First-principles data

Task: estimate the r²SCAN result for Tm3Ni6Al2 (211) in Im-3m (terminated by half a layer of Al, with Tm beneath).
Answer: surface energy 1.9 J/m2

Q: What does r2SCAN+U give for Ba4FeTaO8 (010) in Cmmm (Ba2O2-terminated, with FeTaO4 beneath)?
A: The surface energy is 0.5 J/m2.

Q: What does r²SCAN give for orthorhombic Ag3Sn (001) (terminated by 2 Ag, with AgSn beneath)?
A: The surface energy is 0.7 J/m2.

Q: What does r²SCAN give for NiPt2 (103) in I4/mmm (NiPt2-terminated, with NiPt2 beneath)?
A: The surface energy is 1.8 J/m2.

Q: What does r²SCAN give for the (100) surface of Ni2Co3O8 in C2/m (ending in Ni over 2 O)?
A: The surface energy is 0.9 J/m2.

Task: estimate the r2SCAN+rVV10 result for C3H12Li2N6O7S (11-1) in C2/c (H3O-terminated, with Li beneath).
Answer: surface energy 0.3 J/m2

Task: estimate the r²SCAN result for La6IrO12 (10-11) in R-3 (O-terminated, with LaO beneath).
Answer: surface energy 1.2 J/m2

Task: estimate the r²SCAN result for the (10-11) surface of Sr2NBr in R-3m (ending in half a plane of Br over Sr).
Answer: surface energy 0.6 J/m2

Q: What does r²SCAN give for the (100) surface of BaNd2PtO5 in P4/mbm (ending in Nd over 2 O)?
A: The surface energy is 1.5 J/m2.

Task: estimate the r²SCAN result for Sr5CaO6 (10-1) in C2/m (Sr5CaO6-terminated, with Sr5CaO6 beneath).
Answer: surface energy 0.6 J/m2

Task: estimate the r2SCAN+rVV10 result for chalcopyrite In0.5Al0.5As (110) in I-42d (As-terminated, with InAl beneath).
Answer: surface energy 0.8 J/m2

Task: estimate the r²SCAN result for DyAgPb (10-10) in P63mc (terminated by half a layer of Dy, with AgPb beneath).
Answer: surface energy 1.3 J/m2